DFT results

thermal ALD of Ru on Ru(0001) from RuOF4, then NH3, then H2, doses: 10 Pa for 2 s then 100 Pa for 10 s then 100 Pa for 10 s, with 5 s purges by a mean-field microkinetic model on rev-vdW-DF2 (worse than guessing on published processes) (remark: this model missed its lab check; depends on steps whose barriers are unknown; by-products leave only because the model's crowding weakens their binding; self-limited growth) => net Ru GPC at 400 °C 0.66 atoms/nm²